Simulation summary

We ran DFT-PBE on Sc2InLaO6 (space group R32) and found that its hole mass (harmonic mean over directions) is 0.815 m_e.